Calculated properties

With HISS, we obtain for MgAuIn (F-43m) (remark: doubtful) a density of states N(E) averaged over approximately E_F ± 0.4 eV of 0.385 states/eV per atom.
With LDA, we obtain for Ag2AsNaO4 (No. 121) a m_h* (harmonic average over directions) of 2.835 m0.
Calculations on In_Pd (6-fold site) in As2Pd7Te2Zn (No. 12) (substituted fraction x = 1/28) with HSE06 yield a density of states N(E) averaged over approximately E_F ± 0.4 eV of 0.320 states/eV per atom.
With MACE-MPA-0+D3(BJ) (machine-learned potential), we obtain for Ag_Zn in Cd2MgTe4Zn (No. 6) (substituted fraction x = 1/4) a substitution energy E_sub of 0.67 eV.
Calculations on a (110)-oriented Pd2VZn surface (No. 123) (5.8 Å thick film) with PBEsol yield a theoretical E_g of 0.00 eV.
Calculations on a (110)-oriented Sb4V5 surface (No. 87) (13.8 Å thick film) with r2SCAN yield a density of states N(E) averaged over approximately E_F ± 0.2 eV of 0.692 states/eV per atom.
With r²SCAN+rVV10, we obtain for Re_Si in dinickel orthosilicate (Ni2SiO4) (No. 227) (substituted fraction x = 1/8) (remark: doubtful) a theoretical largest gap near E_F of 1.419 eV and a theoretical energy gap between occupied and unoccupied states of 0.000 eV.
Calculations on a (110)-oriented Ag4RuY5 surface (No. 123) (9.9 Å thick film) with r2SCAN yield an E_surf of 1.13 J/m^2.
With optB86b-vdW, we obtain for a sheet of Sb3AsS6 (P21/m) (2 layers) an IP of 5.44 eV.
Calculations on As7Cu6PbPt2Sr4 (No. 8) (dopants on mutually distant sites) with HSE06 (remark: doubtful: it includes the strain energy of another functional's geometry) yield a pair interaction energy E_int (negative values indicate attraction) of 0.041 eV.
With BEEF-vdW, we obtain for Fe_Pt^{×} in Fe3Ni3Pt2 (No. 47) (32-atom supercell, referenced to the pure elements) (remark: doubtful: it includes the strain energy of another functional's geometry) a formation energy E_f of 0.60 eV.
Calculations on GaHf4Zn (No. 124) with r2SCAN yield a unit cell dimension a of 6.768 Å and a c of 5.091 Å.
With MS1, we obtain for a neutral Pt-on-Al antisite (5-fold site) in BaPtAl6 (P4/mmm) (32-atom cell) a density of states N(E) averaged over approximately E_F ± 0.4 eV of 0.334 states/eV per atom.
With PBEsol, we obtain for a (100)-oriented Bi2CuU surface (No. 129) (6.8 Å thick film) (remark: not the ground state) an E_surf of 0.94 J/m^2.
Calculations on Cl_Pb^{×} in Cl2La2Pb (No. 164) (30 atoms/cell) with HSE12 (remark: doubtful: the moment doesn't fit the electron count, so bands are partly filled on this k-mesh) yield a theoretical largest gap near E_F of 0.315 eV, a theoretical energy gap between occupied and unoccupied states of 0.000 eV, a net μ_spin per cell of 1.5 μB and a maximum local spin moment of 0.114 μB.
With PBEsol, we obtain for BeS2Zn (No. 122) (remark: without LO-TO splitting) a top zone-centre optical mode of 571 cm^-1.